Calculated properties

| formula | symmetry | system | method | remark | result |
|---|---|---|---|---|---|
| SiBrCl2(ads) → SiBrCl(ads) + Cl(ads) on tetragonal MoSi2(110) (Mo/Si termination) | - | - | rev-vdW-DF2 | not checked against measurements | reaction energy relative to isolated adsorbed species, without coadsorbate interactions -0.09 eV |
| gaseous WCp | - | name: (cyclopentadienyl)tungsten | binary-encounter-Bethe (BEB) theory on G0W0 levels//ωB97X-D3(BJ) | not checked against measurements; a ground state's spin is unsure; a structure keeps a stray imaginary mode | Maxwellian electron-impact ionization rate coefficient at Te = 2 eV 3.1e-15 m³/s; Maxwellian electron-impact ionization rate coefficient at Te = 3 eV 1.3e-14 m³/s; Maxwellian electron-impact ionization rate coefficient at Te = 5 eV 5.3e-14 m³/s; Maxwellian electron-impact ionization rate coefficient at Te = 10 eV 1.9e-13 m³/s |
| W diffusion along the coincidence interface of Ru(0001) with Ti(0001) | - | commensurate 16:13 supercell, rotated 13.9°, with Ti strained 2.2%/2.2% | RPBE | the same calculation in r2SCAN missed its lab check; an idealized interface; metastable, as the host can rebuild around the defect | activation energy for migration of the W–vacancy pair on Ru sites along [2-1-10] 1.79 eV; activation energy for migration of the W–vacancy pair on Ru sites along [01-10] 1.79 eV; activation energy for migration of the W interstitial or interstitialcy along [2-1-10] 3.00 eV; activation energy for migration of the W interstitial or interstitialcy along [01-10] 3.00 eV |
| amorphous oxide of In and Zn in the atomic ratio 2:1 | - | In atom (neighbours O at 2.16, 2.23, 2.24, 2.27 and 2.29 Å; H at 1.86 Å; nearest metal Zn at 3.16 Å; 1.86 Å from the defect) at an O vacancy holding one H (charge +1; as H on metal; the missing O was bonded to 2 In and 2 Zn; nearest metals Zn at 2.2 Å, Zn at 2.3 Å, In at 2.3 Å, In at 2.6 Å and In at 3.0 Å) | LAK on r2SCAN geometries | such values missed their lab check, which had only other elements; a learned potential made the glass | nuclear quadrupole interaction constant C_Q(¹¹⁵In) -169 MHz; electric-field-gradient (EFG) asymmetry η 0.82 |
| near-interfacial O_i defect in the SiO2-on-4H-SiC(1-100) structure | - | 4H-SiC side of interface 2, 1.8 Å deep, C_1Si_1 in the +2 state, Si_3 in the -2 state | HSE06 hybrid DFT | one site in one model; one charge is only metastable; includes a wider rearrangement of the stack; the defect moves or rebonds away from this site; this method missed its lab check | trap energy ET − EV for the +2/0 transition, with EV of 4H-SiC -0.49 eV; thermodynamic charge-transition level ε(+2/0) below the conduction-band minimum of 4H-SiC 3.63 eV; Fermi level above the amorphous SiO2 VBM at which charge states +2 and 0 have equal formation energy 2.00 eV; depth of the (+2/0) defect level below the conduction band edge of amorphous SiO2 5.47 eV; trap energy ET − EV for the +1/0 transition, with EV of 4H-SiC -0.51 eV; thermodynamic charge-transition level ε(+1/0) below the conduction-band minimum of 4H-SiC 3.64 eV |
| amorphous oxide of Ga and Zn in the atomic ratio 1:5 | - | O atom (bonded to 5 Zn; 2.87 Å from the defect) at an O vacancy (charge 0; the missing O was bonded to 4 Zn; nearest metals Zn at 1.5 Å, Zn at 1.7 Å, Zn at 2.4 Å, Zn at 2.9 Å and Zn at 3.0 Å) | HSE06 on r2SCAN geometries | such values missed their lab check; a learned potential made the glass; includes a lasting rearrangement of the glass | ¹⁷O quadrupolar coupling constant C_Q -3.23 MHz |
| surface reaction SiH2I2* → SiH2I* + I* on CsCl-type RuSi (110), Ru/Si-terminated, carrying 7.2 Cl per nm² beforehand | - | surface cell area 0.97 nm² | r2SCAN+rVV10//rev-vdW-DF2 | the same calculation in rev-vdW-DF2 missed its lab check on clean surfaces' barriers; the layer rearranges into a higher form than its reference, and a lower one may exist; an adsorbed state may be short-lived; the surface itself rearranges; only an estimate, as no saddle converged | forward barrier Ea,fwd, referenced to the adsorbed reactant 0.48 eV |
| adsorbate-free TiN(111) ending in a top layer of Ti | - | etch step Cl2(g) → 2 Cl (each on 3 Ti) (Cl2 breaking its Cl-Cl bond), 0.93 nm² surface cell | r2SCAN+rVV10 | not checked against measurements; its electronic state is in doubt; r2SCAN+rVV10's magnetism here may be an artefact | product energy with respect to the separated reactants -8.04 eV |
| amorphous SiO2 bearing 2.1 trimethylsiloxy groups and 2.1 OH groups per nm² | - | etch step (*O)3Si(OSi(CH3)3) + HF(g) + NH3(g) → (*O)2SiF(OSi(CH3)3) + *OH + NH3(g) (HF breaking the Si-O back bond, with NH3 as the proton's relay), Si center with Si-O distances of 1.59, 1.61, 1.65 and 1.65 Å before reaction, 1.61 Å bond cleaved, 1.45 nm² simulation cell | RPBE//r2SCAN+rVV10 | not checked against measurements; one patch of a glass that a learned potential made; one site of one small amorphous model | energy change on co-adsorbing the two unreacted molecules (negative means bound) -0.43 eV; net energy change from isolated reactants to isolated products 0.36 eV; ΔE_rxn (separated reactants → separated products, best site found) -1.63 eV; ΔE_rxn from isolated reactants to adsorbed products (before desorption) 0.10 eV |
| adsorbed Pt monomer on Co(0001) stretched biaxially by 3% | - | - | RPBE | - | nearest-neighbor Co distance at the saddle point of the minimum-barrier hop 2.39 angstrom; height above the topmost atom of the clean surface at the saddle point of the lowest-barrier hop 1.87 angstrom; q_Bader(TS), lowest-barrier hop -0.55 e; size of the adatom's Hirshfeld spin moment at the activated state of the easiest hop 0.62 μB |
| alpha-Al2O3 | R-3c | Cl on O's site next to Si on Al's site, charge 0, C1 symmetry, atom: the defect's Si, with 3 O as neighbours | r2SCAN meta-GGA | - | on-site IFC along the stiffest principal axis (rest of the lattice fixed) 31.5 eV/Å²; middle eigenvalue of the on-site force-constant matrix with all other atoms held fixed 30.1 eV/Å²; on-site force constant along the softest direction (all other atoms fixed) 25.9 eV/Å² |
| anatase TiO2 (I41/amd) with Ta on 3.12% of the Ti sites (9.1×10²⁰ cm⁻³) | - | periodic array of neutral dopants, at the undoped r2SCAN lattice, no spin-orbit coupling | TASK on r2SCAN geometries | the same calculation in HSE06 missed its lab check | EF − E_VBM 3.379 eV; electron conductivity effective mass 0.911 mₑ; unscreened plasma frequency 1.18 eV |
| amorphous oxide of Ga and Zn in the atomic ratio 1:2 | - | O atom (bonded to 4 Zn at 1.89 to 2.12 Å), no defects, quench #4 | HSE06 on r2SCAN geometries | such values missed their lab check; a learned potential made the glass; the sign means little, as η is near 1 | ¹⁷O quadrupolar coupling constant C_Q 2.19 MHz |
| Cu(111) (clean) | - | band of the C-O stretch of CO bonded to Mo (the higher in wavenumber of 2 such; one mode per cell) at the reacting site after the step Mo(CO)6 → Mo(CO)5* + CO*, cell area 0.9 nm² | r2SCAN+rVV10 | not checked against measurements; the product may have lower forms | IR intensity per cell from the dynamic dipole normal to the surface 670 km/mol |
| the gas-phase dissociation Sc(NH2)(NEtMe)2 → Sc(NH2)(NEtMe) + NEtMe | - | - | r2SCAN-D4//ωB97X-D3(BJ) | not checked against measurements | 0 K bond dissociation energy 3.51 eV |
| reaction Al(N(CH3)2)2(Me-amd)* → Al(N(CH3)2)(Me-amd)* + N(CH3)2* on Al-terminated NiAl(100) | - | Me-amd: N,N'-dimethylacetamidinate | rev-vdW-DF2 | this method missed its lab check; the barrier may be far too high, as the path may not begin at the reactant's lowest pose; no saddle, as the path falls straight to the products | Ea along the proposed path (from the adsorbed reactant) 0.79 eV; maximum energy along the proposed reaction path, relative to the gas-phase reactant -3.24 eV |